Q: What does r²SCAN give for WNi6Sn (space group Pmm2)?
A: The Ead of H using r²SCAN is -0.78 eV, the Ead of Cl using r²SCAN is -1.74 eV and the r²SCAN adsorption energy difference ΔE_H* − ΔE_Cl* is 0.97 eV.

Q: What does r²SCAN give for the (001) surface of Cu4NiPt4IrTe11I4 (space group C2/m)?
A: The Ead of H using r²SCAN is 0.43 eV, the Ead of S using r²SCAN is 0.85 eV and the r²SCAN adsorption energy difference ΔE_H* − ΔE_S* is -0.42 eV.

Q: What does r²SCAN give for the (01-12) face of YAl₂Ge₂ (space group #164) (slab: large)?
A: The Ead of H using r²SCAN is -0.45 eV, the Ead of N using r²SCAN is -0.74 eV and the r²SCAN adsorption energy difference ΔE_H* − ΔE_N* is 0.29 eV.

Task: estimate the r²SCAN result for the (001) face of Li₃Cu₄Te₄ (space group #99) (slab: large).
Answer: Ead of H using r²SCAN 0.33 eV

Q: What does r²SCAN give for the (001) face of Fe₇Co₄Ga (space group #123) (slab: large)?
A: The Ead of H using r²SCAN is -0.26 eV, the Ead of N using r²SCAN is -0.80 eV and the r²SCAN adsorption energy difference ΔE_H* − ΔE_N* is 0.53 eV.

Q: What does r²SCAN give for the (011) surface of MgIrSn (space group Fddd) (slab: large)?
A: The Ead of H using r²SCAN is -0.80 eV, the Ead of S using r²SCAN is -1.38 eV and the r²SCAN adsorption energy difference ΔE_H* − ΔE_S* is 0.58 eV.

Task: estimate the r²SCAN result for the (110) face of Ti₃Cu₂O (space group #213).
Answer: Ead of H using r²SCAN -1.11 eV, E_ads of CH₃ (r2SCAN) -0.47 eV and r2SCAN adsorption energy of H relative to that of CH₃ -0.63 eV

Task: estimate the r²SCAN result for the (101) surface of Ta3Mn3N (space group I41md).
Answer: Ead of H using r²SCAN -1.07 eV

Task: estimate the r²SCAN result for the (010) face of uranium boron carbide (space group #63) (slab: large).
Answer: Ead of H using r²SCAN -0.43 eV

Q: What does r²SCAN give for the (210) face of ZrCuSi (space group #62) (slab: large)?
A: The Ead of H using r²SCAN is -0.59 eV.

Q: What does r²SCAN give for the (100) face of gersdorffite-P213 (nickel arsenide sulfide) (slab: large)?
A: The Ead of H using r²SCAN is 0.02 eV, the E_ads of CO (r2SCAN) is -0.73 eV and the r2SCAN adsorption energy of H relative to that of CO is 0.74 eV.

Q: What does r²SCAN give for the (130) face of HfTi₂N₃ (space group #71) (slab: large)?
A: The Ead of H using r²SCAN is -0.40 eV.

Q: What does r²SCAN give for the (01-12) face of Ni₈Sb₁₁Te₅ (space group #146) (slab: large)?
A: The Ead of H using r²SCAN is -0.01 eV, the E_ads of CO (r2SCAN) is -1.02 eV and the r2SCAN adsorption energy of H relative to that of CO is 1.02 eV.

Q: What does r²SCAN give for the (010) face of Sc₃Zr₄CuSi₅AsS₅ (space group #63) (slab: large)?
A: The Ead of H using r²SCAN is 0.15 eV, the E_ads of CO (r2SCAN) is -0.70 eV and the r2SCAN adsorption energy of H relative to that of CO is 0.85 eV.

Task: estimate the r²SCAN result for the (001) face of Cu₂Ni₈Te₉ (space group #75) (slab: large).
Answer: Ead of H using r²SCAN -0.61 eV, Ead of S using r²SCAN -2.30 eV and r²SCAN adsorption energy difference ΔE_H* − ΔE_S* 1.69 eV

Task: estimate the r²SCAN result for the (110) face of Ta₃Ge (space group #86).
Answer: Ead of H using r²SCAN -0.99 eV, Ead of S using r²SCAN -2.60 eV and r²SCAN adsorption energy difference ΔE_H* − ΔE_S* 1.61 eV